compound; system; method; remark; result
the gas-phase ion-pair formation e⁻ + SiH2(iBu) → SiH2⁻ + iBu⁺ (rearranged) + e⁻; -; PBE0-D3(BJ)//ωB97X-D3(BJ); not checked against measurements; 0 K thermochemical threshold energy 7.98 eV
single gas-phase pair of neutral Be and Y atoms; lowest-lying state found, unrestricted orbitals; scalar-relativistic LDA; unlike r2SCAN's; "number of spin-up minus spin-down electrons with the atoms 0.2 Å apart 1; number of spin-up minus spin-down electrons with the atoms 0.25 Å apart 1; number of spin-up minus spin-down electrons with the atoms 1.8 Å apart 3"
the gas-phase ion-pair formation e⁻ + CoH(CO)2 → CoH(CO)⁻ + CO⁺ + e⁻; -; B2GP-PLYP-D3(BJ)//ωB97X-D3(BJ); "not checked against measurements; the double hybrid and the other functionals disagree"; 0 K thermochemical threshold energy 14.59 eV
amorphous SiO₂ surface at a coverage of 4.1 Si-CH₃ groups per nm²; "O atom (in C2H4O2; bonded to C, and to Si of the surface) of reacted acetic acid (turned into C3H7O2 (with CH3 from the slab, on Si)), θ = 0.69 nm⁻²"; HSE06 ΔSCF on r²SCAN+rVV10 geometries; "its lab check passed, but had no case like this; one small patch, and a learned potential made the glass; other products may be lower"; "O 1s binding energy (referenced to the vacuum level of the adsorbate-free surface, calibrated to one measured line) 536.71 eV; O 1s binding energy shift relative to the substrate peak -0.57 eV"
polar orthorhombic (Pca21) Hf₀.₅Zr₀.₅O₂ with Sn on 18.8% of the cation sites; fully relaxed, one Hf₁₃Zr₁₃Sn₆O₆₄ special quasirandom structure (SQS), single-domain, x_1 along the long axis and x_3 along P, with P referenced to fluorite; r²SCAN+rVV10; -; "clamped-ion term e33^(0) 0.56 C m⁻²; e33 − e33^(0), with e33^(0) the clamped-ion term -3.24 C m⁻²; elastic stiffness coefficient C33, clamped-ion contribution 436 GPa"
the gas-phase dissociative electron attachment e⁻ + CH2=NH → HCNH⁻ + H; parent molecule: methanimine; B2GP-PLYP-D3(BJ)//ωB97X-D3(BJ); not checked against measurements; 0 K thermochemical threshold energy 3.68 eV
rupture of the silicon–carbon bond of the low-k organosilicate model compound Si(OH)₃-CH₃ by the HF₂⁻ anion in an aqueous medium; 3 extra explicit H2O, [etchant] = 1 M, associative pathway; r²SCAN-D4/SMD//B3LYP-D4; "this method missed its lab check; B3LYP-D4 and ωB97M-V disagree, so the saddle may be misplaced"; "Gibbs energy of activation at 25 °C taken as the largest increase from the reactants or any preceding minimum 139.2 kJ/mol; log10(k_Eyring/s⁻¹) per bond at 25 °C with 1 mol/L etchant -11.6"
F2 adsorbed on hydroxylated anatase TiO2(001), with 4.7 terminal OH per nm²; coverage 0.78 per nm², reacted: split into 2 × F (on Ti), 1 F-F bond opened; RPBE-D3//r²SCAN+rVV10; "not checked against measurements; the real surface's reconstruction is left out; other products may be lower"; reactive adsorption energy E_ads vs. gas-phase adsorbate (more negative = stronger binding) -1.97 eV
one Pd adatom on free-standing monolayer h-BN with a Stone-Wales defect; adatom arriving from the upper side, at its relaxed position, 72-atom periodic layer; r²SCAN+rVV10; the atom heals the defect; "absolute HOMO level on the vacuum scale, atom side -4.76 eV; lowest unoccupied eigenvalue aligned to the electrostatic vacuum potential on the atom's side -2.57 eV"
cleavage of the SiBr₂I–I bond in gas-phase SiBr₂I₂; -; CCSD(T)//ωB97X-D3(BJ); not checked against measurements; bond strength (BDE, 0 K) 2.86 eV
clean (110) surface of NiAl; C atom (bonded to 3 H and C) of intact adsorbed HNEtMe, θ = 1.08 nm⁻²; PBEsol ΔSCF on r²SCAN+rVV10 geometries; "not checked against measurements; the hole is probably overscreened in this small cell; a charge-transfer final state, so the main line may lie higher"; core-level C 1s binding-energy shift (relative to C bonded to 3 H and C in gaseous HNEtMe, after adding the adsorbate-free surface's work function) 0.15 eV
W(110) with 3.5 Cl per nm² on its terrace; etch step *WO + *Cl → WOCl(g) (the W is an adatom, and takes Cl from the terrace), 1.13 nm² cell; RPBE//r²SCAN+rVV10; not checked against measurements; "reaction energy to the adsorbed products, before desorption -0.88 eV; reaction energy to the adsorbed product in its most stable configuration found -1.03 eV"
a 5-layer stack of WSe2 in AbA BcB CaC BcB CaC stacking; sites lettered from the bottom, anions in capitals; rev-vdW-DF2 with spin-orbit coupling; not checked against measurements; "avg. ESP at layer 2 atoms minus avg. ESP at layer 1 atoms (bottom-up numbering) -42.4 mV; avg. ESP at layer 3 atoms minus avg. ESP at layer 2 atoms (bottom-up numbering) -50.8 mV; avg. ESP at layer 4 atoms minus avg. ESP at layer 3 atoms (bottom-up numbering) 49.0 mV; avg. ESP at layer 5 atoms minus avg. ESP at layer 4 atoms (bottom-up numbering) -59.6 mV"
clean Si(001)-(2×1) with a top layer of Ge; reaction C (adatom) + Ge (top layer) → C (top layer) + Ge (adatom) (an adatom's exchange into the top layer), 2.36 nm² simulation cell; rev-vdW-DF2//r²SCAN+rVV10; not checked against measurements; "forward activation energy 0.84 eV; reverse activation energy 2.06 eV"
surface decomposition of CH₃NCH₂* to CH₃NCH* + H* on the Al termination of Al₃Ta(110); -; rev-vdW-DF2; this method missed its lab check; "barrier height from the adsorbed reactant to the transition state 1.06 eV; transition-state energy referenced to the vapor-phase reactant -0.52 eV"
baddeleyite (ZrO₂); interstitial O (Oᵢ), charge -1, spin 1/2, about C1 symmetry, nucleus: O with 3 Zr at 2.06 to 2.12 Å, 4.46 Å from the atom with the most spin; r²SCAN on HSE06 geometries; "this charge is never the stable one; in a test radical the isotropic part was over 25% off the all-electron value"; "¹⁷O A_iso -6.66 MHz; ¹⁷O dipolar hyperfine coupling T (A∥ = a_iso + 2T) -3.72 MHz"
gas-phase dissociation CoH(chd) → CoH + chd; chd: 1,3-cyclohexadiene; r²SCAN-D4//ωB97X-D3(BJ); not checked against measurements; bond strength (BDE, 0 K) 2.08 eV
Ge–H bond cleavage in the germanium cluster model GeH(GeH₃)₂-H by OH⁻ in aqueous solution; 1 further explicit water, etchant at 1 mol/L, direct path with no adduct; LC-ωPBE-D3(BJ)/SMD//B3LYP-D4; "this method missed its lab check; with so few waters the separated reactants lie too high, so the etchant seems too reactive; ωB97M-V's barriers for Ge and SiGe are far above those from measured etch rates"; "Gibbs energy of activation at 25 °C taken as the largest increase from the reactants or any preceding minimum 104.7 kJ/mol; log10(k_Eyring/s⁻¹) per bond at 25 °C with 1 mol/L etchant -5.5"
an intermediate of the gas-phase reaction MoCl5 + Si(NH2)3 → MoCl4 + SiCl(NH2)3; "triplet, with both the old and the new bonds, off the path; second reactant: a molecular model of a K centre, which is a threefold Si with an unpaired electron; surface modeled: silicon nitride"; PBE0-D3(BJ)//ωB97X-D3(BJ); not checked against measurements; H(298 K) − ΣH(free reactants, 298 K) -286.2 kJ/mol
conversion of the ring species cyclo[CH₂CH₂CH₂CH₂CH₂CH₂]* to cyclo[CH₂CH₂CH₂CH₂CH₂CH]* with release of H* onto Ir(111); -; RPBE//rev-vdW-DF2; not checked against measurements; ΔE of reaction with adsorbates at infinite separation 0.28 eV
CuAu-ordered Ga₀.₅Al₀.₅As; Pt replacing Al (Pt_Al), ordered alloy, under the most favorable growth conditions for the defect, Δμ_Pt = -1.24 eV and Δμ_Al = -0.98 eV relative to the elemental phases; r²SCAN with HSE06 band edges; "the defect may not keep this charge in a larger cell; not checked against measurements"; ΔEf(q = +3) with the Fermi energy at the VBM 2.95 eV
[Mg(H₂O)₆]²⁺ complex in water; octahedral coordination, spin singlet; ωB97M-V/SMD//B3LYP-D4 with no outer waters; -; Wiberg bond index (WBI) of the Mg–water bond 0.09
amorphous InGaZnO₄ generated with a cooling rate of 3 K/ps; "O atom (bonded to 1 In and 3 Zn; 3.03 Å from the defect) at an O vacancy holding one H (charge -1; as H on metal; the missing O was bonded to 2 In and 1 Zn; nearest metals Zn at 1.4 Å, Ga at 1.5 Å, In at 2.4 Å, Zn at 2.9 Å and Zn at 3.5 Å)"; HSE06 on r²SCAN geometries; "such values missed their lab check; a learned potential made the glass; metals trap two of the electrons, and in HSE06 such forms are almost never as stable as charge +1"; ¹⁷O NMR quadrupolar coupling parameter C_Q -2.71 MHz
gaseous MoCpBr⁻; doublet, anion of: bromo(cyclopentadienyl)molybdenum; ωB97M-V//ωB97X-D3(BJ); -; electronic energy of the sextet relative to the doublet 0.27 eV
gas-phase dissociative electron attachment e⁻ + PhNHMe → Ph + NHMe⁻; parent molecule: N-methylaniline; B2GP-PLYP-D3(BJ)//ωB97X-D3(BJ); not checked against measurements; 0 K thermochemical threshold energy 3.91 eV
Si(001) channel with La-doped HfO₂/SiO₂ as gate dielectric; "O atom (bonded to 1 Si at 1.61 Å and 2 La at 2.37 to 2.44 Å; 0.2 Å into the amorphous HfO2 from the SiO2/HfO2 interface nearest the channel's upper face) in a stack"; HSE06 hybrid DFT; one small model of the interface; oxygen partial atomic charge (IAO scheme, ground state) -0.83 e
MoBr₃ surface species on tetragonal MoSi₂(110) with Mo and Si in the outermost layer; -; detailed balance with unit sticking on RPBE//rev-vdW-DF2; the same calculation in rev-vdW-DF2 missed its lab check on binding energies; "desorption rate constant at 200 °C, log10(k/s⁻¹) -16.4; desorption rate constant at 300 °C, log10(k/s⁻¹) -10.4; desorption rate constant at 400 °C, log10(k/s⁻¹) -6.2"
a single Mo adatom on TiN(111), with a full layer of O in the places of the next N, and H on one O in three; unreacted with the surface; RPBE; "the same calculation in r2SCAN+rVV10 missed its lab check; rests on an intact structure that is metastable against reacting with the surface; an idealized termination"; −E_ads, relative to the free atom (positive for stable adsorption) 1.15 eV
sinoite (Si₂N₂O); N vacancy complexed with Al replacing Si (V_N–Al_Si), charge +1, spin 1/2, about C1 symmetry, nucleus: Si with 1 O at 1.59 Å and 2 N at 1.69 to 1.70 Å, with the most spin; HSE06 hybrid DFT; "this charge is never the stable one; not fully relaxed"; "atomic spin population (Voronoi partitioning) 0.351 electrons; local s-channel spin population (PAW-sphere projection) 0.027 electrons; integrated p spin density inside the atomic PAW sphere 0.077 electrons; atomic d spin population ρd (PAW sphere) 0.017 electrons"
TiO₂ (anatase, 8 f.u. cell, 1 Si in place of Ti); pseudomorphic (001) layer, biaxial strain ε∥ = -2%, P-42m, indexed on the ideal anatase cell with b ≥ a; r²SCAN+rVV10; "this method missed its lab check; its symmetry isn't settled; r2SCAN+rVV10 missed a lab check of how strain shifts anatase's soft mode"; "soft-mode frequency ωs in the a direction 281 1/cm; soft-mode frequency (E ∥ b) 281 1/cm; soft-mode wavenumber along c 361 1/cm; proportion of the ionic dielectric response along a arising from the soft phonon 0.23; soft-mode share of the b-axis lattice permittivity 0.23; proportion of the ionic dielectric response along c arising from the soft phonon 0.67"
substitutional Bi on the Ti site in amorphous Ti₄₂C₁₇N₄₁; mean of the per-site values; RPBE on r²SCAN geometries; "not checked against measurements; a learned potential made the glass; some hops differ from the host atom's; sites were chosen for an easy hop of the host's atom"; "solute–vacancy binding energy for an adjacent Ti vacancy (positive = attraction) 1.14 eV; vacancy-assisted diffusion activation energy measured from the Ti self-diffusion value (difference of migration barriers, less the binding to the vacancy) -1.77 eV"
pristine Ru(0001); "tetrakis(ethylmethylamido)hafnium adsorbed on a full inhibitor layer of acetic acid (bound by AcOH → C2H3O2* + ½ H2; 7.6 per nm²), less one molecule per cell,, 1.57 nm² periodic slab model"; transition-state theory on optB88-vdW//r²SCAN+rVV10; "not checked against measurements; with estimated vibrations"; "log10 of the rate coefficient for molecular desorption in s⁻¹ at 150 °C 10.6; log10 of the rate coefficient for molecular desorption in s⁻¹ at 250 °C 12.5"